First-principles data

trigonal Li3PrBi2 (P-3m1, trigonal), electrons as charge carriers by HSE06 → (S²σ/τ)_max at T = 300 K 12 ×10¹⁰ W/(m K² s), (S²σ/τ)_max at T = 600 K 39 ×10¹⁰ W/(m K² s), (S²σ/τ)_max at T = 900 K 71 ×10¹⁰ W/(m K² s)
diindium pentatelluride(I) (Cc, monoclinic), hole carriers by r²SCAN + spin-orbit coupling (remark: The undoped crystal's own electrons and holes change the coefficient by 10 μV/K or more up to 10¹⁸ per cm³ at 900 K, and the second set's often at heavier doping and lower temperature too. Those values hang on the gap, and on giving electrons and holes the same relaxation time. r2SCAN usually makes a gap too narrow. HSE06 gives these bands a gap of 1.22 eV) → (S²σ/τ)_max at T = 300 K 16 ×10¹⁰ W/(m K² s), (S²σ/τ)_max at T = 600 K 27 ×10¹⁰ W/(m K² s), (S²σ/τ)_max at T = 900 K 33 ×10¹⁰ W/(m K² s)
BaVN2 (Cmce), holes by r²SCAN + spin-orbit coupling (remark: The undoped crystal's own electrons and holes change the coefficient by 10 μV/K or more up to 10¹⁸ per cm³ at 300 K, up to 10²⁰ at 600 K and up to 10²¹ at 900 K, and the second set's often at heavier doping and lower temperature too. Those values, of which some even have their sign reversed, hang on the gap, and on giving electrons and holes the same relaxation time. r2SCAN usually makes a gap too narrow) → (S²σ/τ)_max at T = 300 K 4.6 ×10¹⁰ W/(m K² s), (S²σ/τ)_max at T = 600 K 10 ×10¹⁰ W/(m K² s), (S²σ/τ)_max at T = 900 K 8.9 ×10¹⁰ W/(m K² s)
Ba5SrTe6 (C2/m), holes by r²SCAN + spin-orbit coupling → maximum PF/τ at 600 K with a Seebeck coefficient of at least 100 μV/K in magnitude 20 ×10¹⁰ W/(m K² s)
orthorhombic Ca3Te2Se (Immm, orthorhombic), hole carriers by HSE06 + spin-orbit coupling → (S²σ/τ)_max at T = 300 K 3.6 ×10¹⁰ W/(m K² s), (S²σ/τ)_max at T = 600 K 12 ×10¹⁰ W/(m K² s), (S²σ/τ)_max at T = 900 K 22 ×10¹⁰ W/(m K² s)
monoclinic TlBSe3 (Cc, monoclinic), electrons as charge carriers by r²SCAN + spin-orbit coupling (remark: The undoped crystal's own electrons and holes change the coefficient by 10 μV/K or more up to 10¹⁸ per cm³ at 900 K, and the second set's often at heavier doping and lower temperature too. Those values hang on the gap, and on giving electrons and holes the same relaxation time. r2SCAN usually makes a gap too narrow. HSE06 gives these bands a gap of 1.56 eV) → (S²σ/τ)_max at T = 300 K 5.5 ×10¹⁰ W/(m K² s), (S²σ/τ)_max at T = 600 K 16 ×10¹⁰ W/(m K² s), (S²σ/τ)_max at T = 900 K 26 ×10¹⁰ W/(m K² s)
tetragonal Th2AlH4 (I4/mcm, tetragonal), electrons as charge carriers by r²SCAN + spin-orbit coupling (remark: The undoped crystal's own electrons and holes change the coefficient by 10 μV/K or more up to 10²¹ per cm³ at 300 K, up to 10²¹ at 600 K and up to 10²¹ at 900 K, and the second set's often at heavier doping and lower temperature too. Those values, of which some even have their sign reversed, hang on the overlap, and on giving electrons and holes the same relaxation time. r2SCAN can close a real gap. HSE06 gives these bands no gap) → (S²σ/τ)_max at T = 900 K 0.00059 ×10¹⁰ W/(m K² s)
LiTbGe (P-62m), holes by r²SCAN + spin-orbit coupling (remark: The undoped crystal's own electrons and holes change the coefficient by 10 μV/K or more up to 10²⁰ per cm³ at 300 K, up to 10²⁰ at 600 K and up to 10²¹ at 900 K, and the second set's often at heavier doping and lower temperature too. Those values, of which some even have their sign reversed, hang on the overlap, and on giving electrons and holes the same relaxation time. r2SCAN can close a real gap. In the DFT code and without spin-orbit coupling, HSE06 gives these bands no gap) → (S²σ/τ)_max at T = 300 K 8.8 ×10¹⁰ W/(m K² s), (S²σ/τ)_max at T = 600 K 23 ×10¹⁰ W/(m K² s), (S²σ/τ)_max at T = 900 K 38 ×10¹⁰ W/(m K² s)
tetragonal TiSnO4 (I-4m2, tetragonal), electrons as charge carriers by r²SCAN + spin-orbit coupling → (S²σ/τ)_max at T = 300 K 11 ×10¹⁰ W/(m K² s), (S²σ/τ)_max at T = 600 K 21 ×10¹⁰ W/(m K² s), (S²σ/τ)_max at T = 900 K 30 ×10¹⁰ W/(m K² s)
monoclinic Zr2TiNi2Pd2As4 (Pm, monoclinic), hole carriers by HSE06 + spin-orbit coupling → (S²σ/τ)_max at T = 300 K 3.0 ×10¹⁰ W/(m K² s), (S²σ/τ)_max at T = 600 K 5.5 ×10¹⁰ W/(m K² s), (S²σ/τ)_max at T = 900 K 5.0 ×10¹⁰ W/(m K² s)
trigonal ordered Ge0.125Si0.875O2 (P3_121, trigonal), electrons as charge carriers by HSE06 + spin-orbit coupling → (S²σ/τ)_max at T = 300 K 2.9 ×10¹⁰ W/(m K² s), (S²σ/τ)_max at T = 600 K 8.6 ×10¹⁰ W/(m K² s), (S²σ/τ)_max at T = 900 K 15 ×10¹⁰ W/(m K² s)
orthorhombic potassium cadmium trichloride (KCdCl3) (Pnma, orthorhombic), hole carriers by r²SCAN + spin-orbit coupling → (S²σ/τ)_max at T = 300 K 17 ×10¹⁰ W/(m K² s), (S²σ/τ)_max at T = 600 K 23 ×10¹⁰ W/(m K² s), (S²σ/τ)_max at T = 900 K 24 ×10¹⁰ W/(m K² s)
monoclinic ZnInGaTe2Se2 (C2, monoclinic), electrons as charge carriers by r²SCAN + spin-orbit coupling → maximum PF/τ at 900 K with a Seebeck coefficient of at least 100 μV/K in magnitude 19 ×10¹⁰ W/(m K² s)
orthorhombic Ba(OH)2·3H2O (Pnma, orthorhombic), electrons as charge carriers by r²SCAN + spin-orbit coupling → (S²σ/τ)_max at T = 300 K 2.8 ×10¹⁰ W/(m K² s), (S²σ/τ)_max at T = 600 K 7.9 ×10¹⁰ W/(m K² s), (S²σ/τ)_max at T = 900 K 15 ×10¹⁰ W/(m K² s)
monoclinic In2Se2S (C2/m, monoclinic), electrons as charge carriers by r²SCAN + spin-orbit coupling → (S²σ/τ)_max at T = 300 K 7.4 ×10¹⁰ W/(m K² s), (S²σ/τ)_max at T = 600 K 20 ×10¹⁰ W/(m K² s), (S²σ/τ)_max at T = 900 K 36 ×10¹⁰ W/(m K² s)
orthorhombic Sr2MgBiP (Cmc2_1, orthorhombic), electrons as charge carriers by HSE06 + spin-orbit coupling → maximum PF/τ at 300 K with a Seebeck coefficient of at least 100 μV/K in magnitude 3.5 ×10¹⁰ W/(m K² s), maximum PF/τ at 600 K with a Seebeck coefficient of at least 100 μV/K in magnitude 9.7 ×10¹⁰ W/(m K² s), maximum PF/τ at 900 K with a Seebeck coefficient of at least 100 μV/K in magnitude 23 ×10¹⁰ W/(m K² s)
triclinic Ba4Bi2O9 (P-1, triclinic), electrons as charge carriers by r²SCAN + spin-orbit coupling → (S²σ/τ)_max at T = 300 K 3.6 ×10¹⁰ W/(m K² s), (S²σ/τ)_max at T = 600 K 8.3 ×10¹⁰ W/(m K² s), (S²σ/τ)_max at T = 900 K 12 ×10¹⁰ W/(m K² s)
rhombohedral Mg2ZrSnO6 (R3, rhombohedral), hole carriers by r²SCAN + spin-orbit coupling (remark: The holes are so heavy that they may hop rather than move in bands, which the calculation assumes) → (S²σ/τ)_max at T = 300 K 27 ×10¹⁰ W/(m K² s), (S²σ/τ)_max at T = 600 K 29 ×10¹⁰ W/(m K² s), (S²σ/τ)_max at T = 900 K 28 ×10¹⁰ W/(m K² s)
orthorhombic Ag3PSe4 (Pmn2_1, orthorhombic), electrons as charge carriers by r²SCAN + spin-orbit coupling (remark: The undoped crystal's own electrons and holes change the coefficient by 10 μV/K or more up to 10¹⁸ per cm³ at 900 K, and the second set's often at heavier doping and lower temperature too. Those values hang on the gap, and on giving electrons and holes the same relaxation time. r2SCAN usually makes a gap too narrow. HSE06 gives these bands a gap of 1.40 eV) → (S²σ/τ)_max at T = 300 K 3.8 ×10¹⁰ W/(m K² s), (S²σ/τ)_max at T = 600 K 12 ×10¹⁰ W/(m K² s), (S²σ/τ)_max at T = 900 K 19 ×10¹⁰ W/(m K² s)
CuPt-ordered Ga2AsP (R3m), holes by HSE06 + spin-orbit coupling → maximum PF/τ at 300 K with a Seebeck coefficient of at least 100 μV/K in magnitude 6.1 ×10¹⁰ W/(m K² s), maximum PF/τ at 600 K with a Seebeck coefficient of at least 100 μV/K in magnitude 27 ×10¹⁰ W/(m K² s)
monoclinic Dy(OH)2Cl (P2_1/m, monoclinic), hole carriers by r²SCAN + spin-orbit coupling → (S²σ/τ)_max at T = 300 K 8.0 ×10¹⁰ W/(m K² s), (S²σ/τ)_max at T = 600 K 25 ×10¹⁰ W/(m K² s), (S²σ/τ)_max at T = 900 K 38 ×10¹⁰ W/(m K² s)
Sr3ZnO4 (Cmmm), holes by HSE06 + spin-orbit coupling → (S²σ/τ)_max at T = 300 K 28 ×10¹⁰ W/(m K² s), (S²σ/τ)_max at T = 600 K 55 ×10¹⁰ W/(m K² s), (S²σ/τ)_max at T = 900 K 66 ×10¹⁰ W/(m K² s)
orthorhombic Sr4HfTi3O12 (Cmmm, orthorhombic), electrons as charge carriers by r²SCAN + spin-orbit coupling → maximum PF/τ at 600 K with a Seebeck coefficient of at least 100 μV/K in magnitude 15 ×10¹⁰ W/(m K² s)
monoclinic V2O3(SeO4)2 (C2/c, monoclinic), electrons as charge carriers by r²SCAN + spin-orbit coupling → (S²σ/τ)_max at T = 300 K 8.5 ×10¹⁰ W/(m K² s), (S²σ/τ)_max at T = 600 K 12 ×10¹⁰ W/(m K² s), (S²σ/τ)_max at T = 900 K 11 ×10¹⁰ W/(m K² s)